First-principles data

Compound	Symmetry	Case	Theory	Remark	Result
Hf in place of one Co atom 0.1 Å below the Co/Si-terminated CoSi(100) surface	-	-	r²SCAN+rVV10 on rescaled rev-vdW-DF2 geometries	the same calculation in rev-vdW-DF2 missed its lab check on pure metals; the slab may have a lower magnetic state	segregation energy (from the like site 4.3 Å deep, negative if this site is favored) -2.34 eV
InAs	No. 216	iron on an indium site at an antiphase domain boundary lying on (110), with an in-plane translation away from the ideal structure, q = 0	HSE06 on r²SCAN geometries	not checked against measurements; an electronic state is unsure; the reference site may not be converged	segregation energy (on the site nearest the fault plane, negative if bound) 0.007 eV; segregation energy (on the lowest site near the fault, negative if bound) -0.016 eV
Mg in place of one Ti atom in the top plane of the Ti(0001) surface	-	-	BEEF-vdW on rescaled rev-vdW-DF2 geometries	the same calculation in rev-vdW-DF2 missed its lab check on pure metals; magnetic, but relaxed without spin; run without spin, though it may be magnetic; reference state: magnetic, but relaxed without spin	segregation energy (from the like site 4.5 Å deep, negative if this site is favored) -0.84 eV
B in place of one Ti atom 2.2 Å below the TiN(100) surface	-	B moves off-site on relaxation	rev-vdW-DF2	this method missed its lab check on pure metals; run without spin, though it may be magnetic; reference state: run without spin, though it may be magnetic	segregation energy (from the like site 4.2 Å deep, negative if this site is favored) 0.09 eV